DFT results

Task: estimate the PBEsol on HSE06 geometries result for zirconium at the aluminum position in corundum (Al₂O₃) (charge state -1, total spin 1, approximate point group C3).
Answer: total aluminum spin population 0.16 electrons, total oxygen spin population 0.63 electrons and total zirconium spin population 1.22 electrons